clean monoclinic ZrO2(-111) surface, surface Zr atom (bonded to 6 O, and to Cl of the adsorbate; 1.3 Å below the adsorbate-free surface's top heavy atom; one of 2 alike) beside intact adsorbed BCl3, coverage = 0.75/nm2 | r²SCAN ΔSCF on r²SCAN+rVV10 geometries (remark: its lab check passed, but had no case like this; its calibration, in a metal, may not carry over; less sure for a transition metal in a compound) | core-level Zr 3d5/2 binding energy (from the vacuum level of the adsorbate-free surface, calibrated to one measured line) 186.80 eV